crystal, system, method, remark, alloy formation energy referenced to the corresponding HfSn₂S₅Se and HfSn₂Te₅Se sheets [meV per atom]
Hf1 S3 Se1 Sn2 Te2, ultrathin sheet, r2SCAN, doubtful: it includes the strain energy of another functional's geometry, 33.73
Hf1 S4 Se1 Sn2 Te1, ultrathin sheet, PET-OMat-S (machine-learned potential), -, 5.230